Calculated properties

r2SCAN run on vanadium [Im-3m, no. 229] finished: E_f = 0.00 eV per atom
PBE run on RbZrRh5As2 [P4/mmm] finished: E_f = -0.62 eV per atom
r²SCAN+rVV10 run on Li2PtBi [F-43m, no. 216] finished: E_f = -0.54 eV per atom
r²SCAN+rVV10 run on LiNbO3-type PbZnO3 [R3c] finished: E_f = -1.28 eV per atom
r²SCAN+rVV10 run on LiYTe2 [R-3m] finished: E_f = -1.53 eV per atom
r2SCAN run on CaRu2Si2 [I4/mmm, no. 139] finished: E_f = -0.79 eV per atom
r²SCAN+rVV10 run on rock-salt LaTe [Fm-3m] finished: E_f = -1.84 eV per atom [lab value: formation enthalpy = -279.2 kJ/mol (298 K, Knudsen effusion mass spectrometry)]
r²SCAN+rVV10 run on Sc2Po3 [R-3m, no. 166] finished: E_f = -1.06 eV per atom
r2SCAN run on NiGeSb [R-3m, no. 166] finished: E_f = -0.09 eV per atom
r²SCAN+rVV10 run on Li2ZnSnO4 [I-4, no. 82] finished: E_f = -1.90 eV per atom
r2SCAN run on Ba(OH)2·H2O [Pmc21] finished: E_f = -1.62 eV per atom [lab value: Ba(OH)2(H2O) (phase not stated): formation enthalpy = -298.4 kcal/mol (298 K)]
r2SCAN run on NdNiSn2 [Cmcm, no. 63] finished: E_f = -0.55 eV per atom
r2SCAN run on Zr2TcCo [Fm-3m] finished: E_f = -0.39 eV per atom
r2SCAN run on ThNiSb [F-43m, no. 216] finished: E_f = -0.78 eV per atom
PBE run on Ir2Si [Fm-3m, no. 225] finished: E_f = -0.47 eV per atom
r2SCAN run on MoPt2-type WPt2 finished: E_f = -0.35 eV per atom
r2SCAN run on CoCuGe [P4/nmm, no. 129] finished: E_f = 0.04 eV per atom
r2SCAN run on Ni2OsIr2 [C2/m, no. 12] finished: E_f = 0.04 eV per atom
r2SCAN run on Zr2Ga6H [Amm2] finished: E_f = -0.40 eV per atom
r²SCAN+rVV10 run on Na2Lu6Pd5Ag2 [I4/mmm, no. 139] finished: E_f = -0.65 eV per atom
r²SCAN+rVV10 run on LaIr5 [P6/mmm, no. 191] finished: E_f = -0.28 eV per atom
HSE06 run on Eu2PaO4Cl [P4/mmm, no. 123] finished: E_f = -3.28 eV per atom
r2SCAN run on CeCo2GeSi [I4mm, no. 107] finished: E_f = -0.62 eV per atom
r²SCAN+rVV10 run on KNaThP2 [P-3m1, no. 164] finished: E_f = -0.94 eV per atom